Simulation summary

PBEsol on HSE06 geometries predicts that a complex of a substitutional S atom and a substitutional B atom (S_Ge–B_Ge) in diamond-cubic Ge (#227) (at the measured lattice, charge 0, spin 1/2, about Cs symmetry, nucleus: Ge with 4 Ge at 2.44 to 2.45 Å, 6.1 Å from the atom with the most spin) (remark: the isotropic part lacks core polarization) has an a_iso(⁷³Ge) of -10.8 MHz and a b(⁷³Ge) (hyperfine tensor with A∥ = a + 2b) of -1.02 MHz.